Simulation summary

Task: estimate the HSE06 result for HgSe2Tl2 (C2/m, #12).
Answer: theoretical E_g 1.14 eV

Q: What does r2SCAN+U give for O12Sb3Sr2V (P2, #3) (without spin polarization)?
A: The theoretical E_g is 2.42 eV.

Task: estimate the HSE06 result for CuK2NbS4 (Fddd, #70).
Answer: theoretical E_g 3.01 eV

Q: What does r2SCAN+rVV10 give for RbNaGeF6 (F-43m)?
A: The theoretical E_g is 7.09 eV.

Q: What does GW (G0W0@r2SCAN) give for Rb2Pt3S4 (Fmmm) (start: r²SCAN)?
A: The theoretical E_g is 2.51 eV.

Q: What does r2SCAN give for F6LaLu (P21/m, #11) (without spin polarization)?
A: The theoretical E_g is 7.09 eV.

Task: estimate the HSE06 result for F3Mg3N (Pm-3m, #221).
Answer: theoretical E_g 5.41 eV

Q: What does r2SCAN give for Li2MgPtSi (R3m)?
A: The theoretical E_g is 0.00 eV.

Q: What does DD-RSH-CAM give for MgF2·4H2O (C2/m, #12)?
A: The theoretical E_g is 11.96 eV.

Q: What does r2SCAN+U give for CoP2O6 (C2)?
A: The theoretical E_g is 4.32 eV.

Q: What does PBE give for S4Ta4Te4Zn (F-43m, #216) (without spin polarization)?
A: The theoretical E_g is 0.46 eV.

Q: What does DD-r2SCANH give for BeCO3 (Pma2, #28)?
A: The theoretical E_g is 10.77 eV.

Q: What does HSE06 give for As2KO8Sb (P-3, #147)?
A: The theoretical E_g is 4.40 eV.

Task: estimate the r2SCANh result for defect chalcopyrite Ga2S4Zn (I-4, #82).
Answer: theoretical E_g 3.59 eV

Q: What does r2SCAN+rVV10 give for Cs2Ge2O3 (R-3m)?
A: The theoretical E_g is 1.37 eV.

Q: What does r2SCAN+rVV10 give for CoLaSi (P4/nmm, #129)?
A: The theoretical E_g is 0.00 eV.